monoclinic intermetallic Zr₃Au₂Zn₄ [C2/m, monoclinic] by optB88-vdW (remark: doubtful: it includes the strain energy of another functional's geometry) => heat of formation -0.41 eV atom⁻¹
SrMg2Ag4 [I4/mmm] by BLYP (remark: doubtful: it includes the strain energy of another functional's geometry) => heat of formation -0.33 eV atom⁻¹
orthorhombic intermetallic Ag₂CuAl₄ [Imm2, orthorhombic] by PET-OMAD-S (machine-learned potential) => heat of formation -0.05 eV atom⁻¹
trigonal hafnium titanium telluride (HfTi₂Te₆) [P3̄1m, trigonal] by PET-OMat-S (machine-learned potential) (remark: doubtful: it includes the strain energy of another functional's geometry) => heat of formation -0.73 eV atom⁻¹
monoclinic Ge₂Si₂C [Cm, monoclinic] by HSE (remark: doubtful: it includes the strain energy of another functional's geometry) => heat of formation 0.29 eV atom⁻¹
triclinic Sb₆SeS₅ [P1, triclinic] by HSE06+D3(BJ) (remark: doubtful: it includes the strain energy of another functional's geometry) => heat of formation -0.14 eV atom⁻¹
monoclinic CdSbO₂F [P2₁/m, monoclinic], 2D slab, 1 layer thick by rVV10 => heat of formation -1.48 eV atom⁻¹
tetragonal intermetallic AgCu₉ [P4/mmm, tetragonal] by r²SCAN => heat of formation 0.04 eV atom⁻¹
HfZrSe2Te2 [Pm] by r2SCAN+D3(BJ) => heat of formation -1.29 eV atom⁻¹
Ca6SO2Cl6 [P-31m] by rVV10 => heat of formation -2.64 eV atom⁻¹
cubic intermetallic MoCo₂Al [Fm3̄m, cubic] by HSE (remark: doubtful: it includes the strain energy of another functional's geometry) => heat of formation -0.27 eV atom⁻¹
tetragonal tantalum tungsten silicide (TaWSi₄) [P4/mmm, tetragonal] by PET-OMat-S (machine-learned potential) => heat of formation -0.37 eV atom⁻¹